formula & case & theory & electron affinity [eV] & lab value \\
\hline
wurtzite AlN (10-10) surface & 8.1 Å slab & DFT-PBEsol & 3.13 & AlN (P63mc): electron affinity = 1.9 eV \\
t-ZrO2 (100) surface & 5.3 Å slab & DFT (LDA) & 2.42 & ZrO2 (phase not stated): electron affinity = 2.07 eV \\